Mo2S5Se5W3 [Cm], freestanding sheet, 1-layer by HSE06+D3(BJ) => conduction-band effective mass 0.36 m₀
Cs5F4H [I4/m] by r2SCAN+D3(BJ)-ATM+SOC (remark: doubtful) => conduction-band effective mass 0.67 m₀
B2InO6Tl [R-3] by mBJ => conduction-band effective mass 0.56 m₀
I2PdSe [P-1] by SCAN+rVV10 (remark: doubtful: the gap is so narrow that the bands may be inverted) => conduction-band effective mass 0.27 m₀
Cl5Cs2NbSe [I4mm] by r2SCAN => conduction-band effective mass 2.39 m₀
HgS2Zn [Cm] by GAM => conduction-band effective mass 0.13 m₀
carborundum [Cmc2_1] by PBEsol (remark: doubtful) => conduction-band effective mass 0.49 m₀ [lab value: SiC (phase not stated): electron mass = 0.6 m_e]
KIrSe2 [R-3m] by TASK => conduction-band effective mass 0.45 m₀